First-principles data

At the rev-vdW-DF2//r²SCAN+rVV10 level, trifluoroacetylacetone (enol) adsorbed on bare monoclinic ZrO2(-111) (coverage 0.75 per nm², reacted: split into C5H4O2F3 (on Zr) and H (on O), 1 O-H bond opened) (remark: not checked against measurements; other products may be lower) shows a reactive adsorption energy from the gas (negative if exothermic) of -2.41 eV. At the HSE06-D3//r²SCAN+rVV10 level, CO2 adsorbed on F-terminated Si(100)-(2×1) with one F per dimer atom (coverage 0.85 per nm², reacted: 1 of its O on 1 Si, its C on 1 Si, inserted into a surface bond, and in the surface 1 Si-Si bond opened) (remark: not checked against measurements; other products may be lower) shows a reactive adsorption energy from the gas (negative if exothermic) of -0.53 eV.